DFT results

Cu₂Au (#164), -2% [0001] uniaxial strain
functional: EAM (force field)
strain energy: 3.716 meV atom⁻¹
stress along the uniaxial loading direction (positive for tension): -4.516 GPa

monoclinic aluminum niobate (#12), (100) biaxial strain, ε = +4.5%
functional: PET-OMAD-S (machine-learned potential)
strain energy: 43.26 meV atom⁻¹
average in-plane stress (tensile positive): 12.21 GPa

ordered HgSe₀.₅S₀.₅ (#115), biaxially strained by -3.6% in the (100) plane, cell otherwise fixed
functional: DFT-PBE
strain energy: 26.36 meV atom⁻¹
average in-plane stress (tensile positive): -4.328 GPa

In₃Au₂Sb (#160), (0001) biaxial strain, ε = -1.5%
functional: DFT-PBEsol
remark: doubtful
strain energy: 2.352 meV atom⁻¹